Calculated properties

- amorphous phase of In-Ga-Zn-O with 5:1:6 cation stoichiometry, O atom (bonded to 2 In and 2 Zn; 3.41 Å from the defect) at an O vacancy (charge 0; the missing O was bonded to 2 In and 2 Zn; nearest metals In at 1.6 Å, In at 1.9 Å, Zn at 2.3 Å, Zn at 2.7 Å and Zn at 2.9 Å): HSE06 on r2SCAN geometries (remark: such values missed their lab check; a learned potential made the glass) C_Q(¹⁷O) 2.00 MHz
- S diffusion toward the bulk at the N-terminated (10-11) face of ε-phase TaN, 1.2 S atoms/nm², from the most stable surface site to the most stable site 2.15–4.3 Å below the surface: RPBE + harmonic transition-state theory on rescaled rev-vdW-DF2 geometries and vibrations (remark: not checked against measurements; rough, as the saddle is mainly a motion of other atoms; the saddle leads to a state with a displaced host atom) lg(k/s⁻¹) at 200 °C -89.5, lg(k/s⁻¹) at 300 °C -71.8, lg(k/s⁻¹) at 400 °C -59.4
- monoclinic ZrO2, Ga_{Zr}-Ta_{Zr} pair, charge +1, spin 1/2, about C1 symmetry, nucleus: Ga with 6 O at 1.91 to 2.15 Å, part of the defect, 2.15 Å from the atom with the most spin: HSE (remark: a lower, rearranged state exists; the isotropic part lacks core polarization) isotropic hf interaction constant a of ⁶⁹Ga -43.2 MHz, axial hyperfine coupling constant b of ⁶⁹Ga (with A∥ = a + 2b) -0.73 MHz
- crystalline InGaZnO4 (R3m) containing 4.9×10²⁰ cm⁻³ of substitutional Ta on 4% of the In positions, layered Ga/Zn ordering, periodically repeated neutral impurities, r2SCAN lattice of the pure host crystal, spin-orbit coupling not included: LAK on r2SCAN geometries (remark: not checked against measurements; the Fermi level is uncertain) Fermi energy E_F above the conduction-band minimum (CBM) 1.030 eV
- reaction [CH3][N]1[SiH2]2[N]([CH3])[C]12[CH3]* → cyclo[C(CH3)(NCH3)N(CH3)SiH2]* on Ni/Si-terminated NiSi(010) (axes b < a < c): rev-vdW-DF2 (remark: further bonds break past the saddle) nitrogen-silicon distance in the activated complex (bond being broken) 2.35 Å, magnitude of the TS imaginary frequency with the slab atoms held fixed 72 cm⁻¹, net Bader charge of the adsorbate at the transition state -0.93 e, ZPE correction to the forward barrier -0.03 eV
- amorphous-phase Ga2O3, Ga atom (bonded to 4 O; 3.53 Å from the defect) (the lower in coupling of 2 such) at an O vacancy (charge +2; the missing O was bonded to 4 Ga; nearest metals Ga at 2.1 Å, Ga at 2.1 Å, Ga at 2.3 Å, Ga at 2.4 Å and Ga at 3.1 Å): LAK on r2SCAN geometries (remark: such values missed their lab check; a learned potential made the glass) ⁷¹Ga quadrupolar coupling constant C_Q -16.5 MHz
- amorphous indium-zinc oxide (2:1 In:Zn), H atom (neighbours Zn at 1.66 Å (which has 4 O), Zn at 1.91 Å (4 O), In at 2.35 Å (4 O); nearest O at 2.60 and 2.82 Å) at an O vacancy holding one H (charge 0; as H on metal; the missing O was bonded to 2 In and 1 Zn; nearest metals In at 2.1 Å, In at 2.2 Å, Zn at 2.8 Å, In at 3.5 Å and Zn at 3.7 Å): LAK on r2SCAN geometries (remark: not checked against measurements; a learned potential made the glass; it may ionize in a larger cell; this form is never the stable one in HSE06) ¹H a_iso 36.8 MHz, principal hyperfine parameter A_ii of ¹H (smallest in magnitude) 34.7 MHz, ¹H hyperfine coupling tensor principal component (intermediate in magnitude) 35.4 MHz, strongest principal hyperfine coupling to the hydrogen-1 nucleus 40.5 MHz
- vitreous La2Si2O7, reaction Si-O + HBr → Si-Br + H-O of one molecule with one Si-O bond, representative scissile bond of 1.66 Å, attacked Si center 4-fold coordinated by O, departing O 2-fold by Si with a bond angle of 118°: r2SCAN on r2SCAN+rVV10 geometries (remark: barely checked against measurements; a learned potential made the glass; other bonds change too; probably about 0.2 eV too low, to judge by coupled cluster on molecules; the search is unsure in glasses with a metal; the highest of 3 saddles; a higher saddle may lie on the way) TS energy (relative to the isolated molecule and bare glass) 2.32 eV
- cuprite (Cu2O), N_{O}-N_{O} pair, lowest formation energy configuration for each q: DD-r2SCAN (remark: the spin is unsure; the supercell may bias an open shell's anisotropy; not checked against measurements) lowest principal elastic dipole moment at charge +1 and E_F = E_v (positive sign: defect expands the lattice) -3.9 eV, median eigenvalue of P_ij for q = +1 and E_F = E_v (positive = lattice expansion) -2.3 eV, largest elastic dipole eigenvalue at charge +1, Fermi energy at the valence-band maximum (positive if the lattice expands) -0.1 eV
- Ni2Si (Pnma), Ar trapped at a vacancy of Si, Ar next to 10 Ni and 2 Si, including the vacancy's formation, Ar taken from Ar gas, removed Si referred to the pure element: r²SCAN (remark: not checked against measurements) solution energy E_sol excluding zero-point energy 8.28 eV, E_sol (with ZPE) 8.32 eV
- Si dangling bond back-bonded to three Si atoms near the HfSiO4/Si(001) interface, 0.6 Å into the Si from interface 1, the upper (001) face of Si against HfSiO4, total charge +1, reaction: Si-H + H on an anion → bare Si + H2: HISS (remark: one path at one site in one model; the H2 is bound to the site; the same calculation in HSE06 missed its lab check) transition-state energy E_TS referenced to an isolated neutral DB, H2(g) and a hole at the silicon valence band edge -0.15 eV, energy of the final configuration relative to an isolated uncharged dangling bond, H2 in vacuum and a hole at the valence-band maximum of silicon -0.37 eV
- 4H-SiC, Si_{C}-H_{i} pair, quasi-cubic (k) C site, total magnetic moment 1 μB for q = 0 and 0 μB for q = -1, metastable configuration for q = 0: HSE (remark: one charge is never the lowest (negative U); such values missed their lab check) PL band width W(0 K) for electron capture by the 0 state 0.38 eV, 0 K emission peak width (FWHM) for capture of a VBM hole by the -1 charge state 0.35 eV
- dissociation of adsorbed Al(CH3)2F into adsorbed Al(CH3)F and CH3 on the Al-terminated (110) surface of D0₂₃ ZrAl3: harmonic transition-state theory on rev-vdW-DF2 (remark: this method missed its lab check on barriers) log₁₀ of the forward rate constant k_f (s⁻¹) at 200 °C 12.7, log₁₀ of the forward rate constant k_f (s⁻¹) at 300 °C 12.7, log₁₀ of the forward rate constant k_f (s⁻¹) at 400 °C 12.7, log10 k_b (s⁻¹ per site, unit coverages) at 300 °C 11.1, log10 of the fraction of gas-phase collisions with the surface that lead to reaction at 300 °C 0.0
- pristine W(110), surface W atom (bonded to 10 W, and to O and Si of the adsorbate; 0.1 Å above the adsorbate-free surface's top heavy atom) beside intact adsorbed Si(OEt)4, adsorbate coverage of 0.88 per nm²: r2SCAN on r2SCAN+rVV10 geometries (remark: partly dissociated, with a bond stretched by over 18%; at best metastable, as a reacted form is lower) ground-state Bader charge of W 0.14 e, Bader charge of W with the core hole (hole charge included) -0.46 e
- Ru(0001)-(2×2)-O surface (0.25 ML, hcp sites), reaction TiCl4 → TiCl3* + Cl* (dissociative adsorption), cell cross-section 1.01 nm² parallel to the surface: rev-vdW-DF2//r2SCAN+rVV10 (remark: not checked against measurements; the product has a lower form) overall reaction energy, from the separated reactants to the product -2.16 eV, E(product, best site found) − E(separated reactants) -2.45 eV
- bare Pt(111) surface, reaction ZnEt* → Zn* + Et* (further dissociation; following ZnEt2 → ZnEt* + Et*; the grafted Zn is bonded to three Pt of the surface), cell cross-section 1.07 nm² parallel to the surface: transition-state theory on r2SCAN+rVV10 (remark: not checked against measurements; its electronic state is in doubt) log k (base 10, s⁻¹), 100 °C 4.0, log k (base 10, s⁻¹), 200 °C 5.7, log k (base 10, s⁻¹), 300 °C 6.8, log k (base 10, s⁻¹), 400 °C 7.6
- amorphous gallium-zinc oxide (1:2 Ga:Zn), O atom (bonded to 1 Ga and 3 Zn at 1.88 to 2.13 Å), undefected host, quenched structure no. 3: r2SCAN with semicore states (remark: such values missed their lab check; a learned potential made the glass) C_Q(¹⁷O) -3.07 MHz
- VSi2 (#180), carbon displaced off-center from the vanadium lattice site: r²SCAN (remark: not checked against measurements; only metastable, as the same atoms are lower as a pair) E_f − E_f,min for C sites, Si-rich limit bounded by zero native defect formation energy 0.94 eV
- cubic BAs (F-43m), C on As's site next to interstitial H, charge 0, C3v symmetry, local vibrational mode: the highest of 9, mainly a stretch of C-H: r²SCAN fraction of the mode's kinetic energy localized on the defect's H atom 0.98, angular deviation from ⟨111⟩ of the motion of the hydrogen atom in the defect 0 °
- gaseous MoH5, name: molybdenum pentahydride: binary-encounter-Bethe (BEB) theory on Hartree-Fock orbitals with an ωB97M-V threshold (remark: not checked against measurements) total electron-impact ionization cross section at 10 eV 0.0651 Å², total electron-impact ionization cross section at 12 eV 0.227 Å²
- amorphous indium-zinc oxide (1:2 In:Zn), O atom (bonded to 2 In and 2 Zn; to 2 In and 1 Zn without the defect; 3.63 Å from the defect) at an O vacancy with one H 4.2 Å away (charge -1; as H on metal; the missing O was bonded to 2 In and 2 Zn; the metals nearest to the vacant site are In at 1.6 Å, Zn at 2.0 Å, Zn at 2.5 Å, In at 3.1 Å and Zn at 3.3 Å): r²SCAN (remark: such values missed their lab check; a learned potential made the glass; it may ionize in a larger cell; metals trap two of the electrons, and in HSE06 such forms are almost never as stable as charge +1) C_Q(¹⁷O) -2.96 MHz, EFG asymmetry parameter η 0.56
- TiRu (#221), point defect Sn_{Ti}, rich limits from the elemental reference phases or the onset of spontaneous vacancy formation, neglecting secondary compound phases: r²SCAN (remark: not checked against measurements) Sn impurity formation energy in the Ru-rich limit, referenced to bulk Sn -0.81 eV, Sn impurity formation energy in the Ti-rich limit, referenced to bulk Sn 0.88 eV
- polar orthorhombic (Pca21) Hf0.5Zr0.5O2 with Mg on 6.25% of the cation sites and W on 6.25% of the cation sites, at zero stress, one Hf14Zr14Mg2W2O64 SQS realization, spatially uniform switching, roles of polar and spacer layers exchanged: r2SCAN+rVV10 (remark: this method missed its lab check; another path to the same state is lower; real films switch at far lower fields) intrinsic E_c from the steepest slope of the path (forward) 12.2 MV/cm, intrinsic coercive field from the maximum slope of the switching path, backward 11.9 MV/cm
- HfO2 (#29), C_{O}-V_{O} pair, charge +2, at a 3-fold site of O, C1 symmetry, atom: the defect's C, with 1 O and 4 Hf as neighbours: r²SCAN Einstein wavenumber ν̃_E in the stiffest direction with the remaining atoms held fixed 789 cm⁻¹, second-highest vibrational wavenumber from the single-atom partial Hessian (all other atoms frozen) 595 cm⁻¹, single-atom vibrational frequency in the softest direction with all other atoms frozen 354 cm⁻¹